Calculated properties

## LaPt (Cmcm, #63), (010) facet, Pt-terminated, with La beneath
r2SCAN results
surface energy γ: 0.87 J m-2